First-principles data

[r²SCAN] α-quartz silica, Cu_Si, minimum-energy configuration at every charge state (remark: not checked against measurements): ΔV_rel (q = -2, EF = EV) = 12.1 Å³, relaxation volume in charge state -2 with the Fermi level at the conduction band minimum = -17.7 Å³